Computed values

ZrN [P63/mmc] by DFT (PBEsol) => ΔE$_{f}$ -1.60 eV/atom [experimental value: ZrN (fcc metal lattice, Fm-3m): formation enthalpy = -365.3 kJ/mol (298 K)]